an S vacancy with added NH near the interface of amorphous HfO2 on monolayer MoS2, 1.5 Å into the monolayer MoS2 from interface 1 by HISS (remark: one site in one model; shallow levels aren't counted; the passivant doesn't stay bonded at the defect; includes a wider rearrangement of the stack) → stable charge with the Fermi level at the VBM of monolayer MoS2 2 e, stable charge with the Fermi level at the CBM of monolayer MoS2 0.00 e
an N vacancy with added H near the interface of h-BN on monolayer MoS2, 1.8 Å into the h-BN from interface 1 by TASK (remark: one site in one model; shallow levels aren't counted; includes a wider rearrangement of the stack; its depth differs with its charge) → stable charge with the Fermi level at the VBM of monolayer MoS2 2 e, stable charge with the Fermi level at the CBM of monolayer MoS2 0.00 e